Computed values

Compound; Symmetry; Case; Method; Remark; Result; lab value
CdHgSTe; P3m1; -; PBE0; doubtful: the run may have ended in a false, metastable or unconverged electronic or spin state; computed band-gap energy 0.7 eV; -
InB6Sb7; Fmm2; -; HSE06; -; computed band-gap energy 0.0 eV; -
rocksalt InN; -; -; RPBE; -; B_0 147 GPa; bulk modulus 170 GPa (rocksalt)
Tl₄V₂O₇; P3̄m1, No. 164; under uniaxial strain of +2% in the [11̄00] direction, other dimensions fixed; PBE; doubtful; CBM effective mass 1.34 mₑ; -